Formula & Symmetry & Theory & Result \\
\hline
MgMn3CrO8 & Cm & r2SCAN+U & ⟨q_Bader⟩(Mg) 1.76 e; ⟨q_Bader⟩(Mn) 1.93 e; ⟨q_Bader⟩(Cr) 1.85 e; ⟨q_Bader⟩(O) -1.17 e \\
Sc5Zr3 & Pmn21 & r2SCAN & C11 127 GPa; C12 39.6 GPa; C13 38.7 GPa; C22 118 GPa; C23 46.2 GPa; C33 128 GPa \\
NdGeSi & Imma & r2SCAN & ⟨q_Bader⟩(Nd) 1.48 e; ⟨q_Bader⟩(Ge) -0.77 e; ⟨q_Bader⟩(Si) -0.71 e \\
TlAg3MnSe4 & P-43m & r2SCAN+rVV10 & E_F-referenced center of mass of the occupied Mn 3d partial DOS -2.79 eV; Se 4p electron count per atom (filled states) 4.7; E_F-referenced center of mass of the occupied Se 4p partial DOS -2.86 eV \\